Computed values

| formula | symmetry | theory | result |
|---|---|---|---|
| orthorhombic CoIn2IO8 | Cmmm, no. 65 | r2SCAN | mh* along a 0.81 mₑ; hole effective mass along the c axis 17 mₑ; b-axis hole mass mh,b 33 mₑ |
| rhombohedral MoTeS | R3m, no. 160 | r2SCAN+rVV10 | basal-plane hole effective mass 0.77 mₑ; hole effective mass along the c axis 1.9 mₑ |
| monoclinic CaN2Br2 | C2/m, no. 12 | r2SCAN+rVV10 | mh* along a 2.8 mₑ; b-axis hole mass mh,b 3.2 mₑ; effective mass of holes along c* 42 mₑ |
| orthorhombic KTlCuCl3 | Cmcm, no. 63 | r2SCAN+rVV10 | mh* along a 3.5 mₑ; hole effective mass along the c axis 3.7 mₑ; b-axis hole mass mh,b 21 mₑ |
| rhombohedral SrBi2HfO6 | R3, no. 146 | r2SCAN | basal-plane hole effective mass 4.8 mₑ; hole effective mass along the c axis 15 mₑ |
| monoclinic NdSmBr3 | C2/m, no. 12 | r2SCAN+rVV10 | b-axis hole mass mh,b 1.8 mₑ; hole effective mass mh* at 9° from [100] 2.4 mₑ; hole mass 9° off the ab-plane normal 9.7 mₑ |
| monoclinic Na3Pm2YSe6 | C2/m, no. 12 | r2SCAN+rVV10 | mh* along a 0.92 mₑ; b-axis hole mass mh,b 0.93 mₑ; effective mass of holes along c* 1.2 mₑ |
| NaLi3Ce2Se6 | C2/m | r2SCAN | hole effective mass along the c axis 0.44 mₑ; b-axis hole mass mh,b 5.2 mₑ |
| RbLiInBr3 | P21/m | r2SCAN+rVV10 | b-axis hole mass mh,b 5.4 mₑ; hole mass 3° off [101] 8.6 mₑ |
| C19H15NO2 | P-1 | r2SCAN+rVV10 | mh at 18° to [001] 6.1 mₑ; hole mass 7° off [1−10] 9.1 mₑ; hole mass 8° off [11−1] 29 mₑ |
| monoclinic Tl2Ta2(HP5O16)(PO4)2 | P21/m, no. 11 | r2SCAN | mh* along a 4.1 mₑ; b-axis hole mass mh,b 4.2 mₑ; effective mass of holes along c* 29 mₑ |
| orthorhombic MgW2O6 | Pmn21, no. 31 | r2SCAN+U | b-axis hole mass mh,b 1.3 mₑ; hole effective mass along the c axis 2.2 mₑ; mh* along a 3.2 mₑ |
| monoclinic Rb3Ta2AsS11 | Cc, no. 9 | r2SCAN+rVV10 | effective mass of holes in the [10−1] direction 2.8 mₑ; hole mass 23° off [101] 21 mₑ |
| monoclinic Tl3PrY2Te6 | C2/m, no. 12 | r2SCAN+rVV10 | effective mass of holes along c* 0.18 mₑ; mh* along a 0.26 mₑ; b-axis hole mass mh,b 0.26 mₑ |
| monoclinic RbC4O2N2H3S | C2/m, no. 12 | r2SCAN | hole mass 5° off [10−1] 1.4 mₑ; hole mass 6° off [101] 1.8 mₑ |
| orthorhombic CaHo2S4 | Pnma, no. 62 | r2SCAN | hole effective mass along the c axis 0.37 mₑ; mh* along a 1.6 mₑ; b-axis hole mass mh,b 2.8 mₑ |
| tetragonal Cs3Ca2At2Br5 | I4/mmm, no. 139 | r2SCAN+rVV10 | basal-plane hole effective mass 2.0 mₑ |
| monoclinic Cs2SiTe2Se | C2/m, no. 12 | r2SCAN+rVV10 | b-axis hole mass mh,b 1.1 mₑ; hole mass 7° off the ab-plane normal 1.9 mₑ; hole effective mass mh* at 7° from [100] 6.0 mₑ |
| tetragonal Cs3Sr2Cl7 | I4/mmm, no. 139 | r2SCAN+rVV10 | basal-plane hole effective mass 8.2 mₑ; hole effective mass along the c axis 7.9 mₑ |
| tetragonal Cs3Pb2I2Cl5 | I4/mmm, no. 139 | r2SCAN+rVV10 | basal-plane hole effective mass 0.32 mₑ |
| MgGa2Se4 | P-42m | r2SCAN+rVV10 | basal-plane hole effective mass 0.80 mₑ; hole effective mass along the c axis 2.6 mₑ |
| alpha-Li7VN4 | - | r2SCAN | basal-plane hole effective mass 1.0 mₑ; hole effective mass along the c axis 2.7 mₑ |
| trigonal BaZn3(BO3)2F2 | P-3, no. 147 | r2SCAN | basal-plane hole effective mass 2.5 mₑ |
| monoclinic KLiZrTe3 | P21/m, no. 11 | r2SCAN+rVV10 | effective mass of holes in the [101] direction 0.31 mₑ; b-axis hole mass mh,b 0.45 mₑ; hole mass 5° off [10−1] 13 mₑ |
| triclinic Rb2NbS3 | P-1, no. 2 | r2SCAN+rVV10 | hole effective mass mh* at 4° from [100] 2.4 mₑ; effective hole mass at 20 degrees from the direction perpendicular to the a–c plane 11 mₑ; hole mass 18° off [1−1−1] 27 mₑ |
| trigonal Li2PdI6 | P-31m, no. 162 | r2SCAN+rVV10 | basal-plane hole effective mass 1.4 mₑ; hole effective mass along the c axis 3.6 mₑ |
| monoclinic LiSrLuS3 | C2/m, no. 12 | r2SCAN | hole mass 6° off [101] 0.51 mₑ; mh at 21° to [001] 1.7 mₑ; b-axis hole mass mh,b 3.9 mₑ |
| monoclinic SrB2Cl8 | C2/c, no. 15 | r2SCAN+rVV10 | b-axis hole mass mh,b 8.5 mₑ; hole effective mass mh* at 8° from [100] 40 mₑ |
| monoclinic C17H14ClN3O4 | C2/c, no. 15 | r2SCAN+rVV10 | hole effective mass along the c axis 3.7 mₑ; effective mass of holes normal to the (100) plane 32 mₑ |
| trigonal MgTcF6 | P-31c, no. 163 | r2SCAN | basal-plane hole effective mass 38 mₑ |
| triclinic C12H22CdN4O14 | P-1, no. 2 | r2SCAN+rVV10 | hole effective mass mh* at 13° from [100] 14 mₑ; hole mass 9° off [1−1−1] 47 mₑ |
| tetragonal BeCdGe2P4 | I-4, no. 82 | r2SCAN | basal-plane hole effective mass 0.37 mₑ; hole effective mass along the c axis 0.42 mₑ |